Calculated properties

Q: What does r²SCAN+rVV10 give for Ama2 Sr2SnS4 (100) on top of P42/nmc ZrO2 (100)?
A: The work of separation is 0.88 J m⁻², the closest atomic contact across the interface is 2.43 Å and the interface dipole (ID) is -0.46 eV.

Task: estimate the r²SCAN+rVV10 result for In (101) in contact with LiF (001) (rock salt type) (remark: this method failed a lab check: a work of adhesion's change between two substrates).
Answer: work of separation 0.29 J m⁻², work of adhesion (lesser of the work of separation and twice the metal surface energy) 0.29 J m⁻² and Young–Dupré contact angle 116 °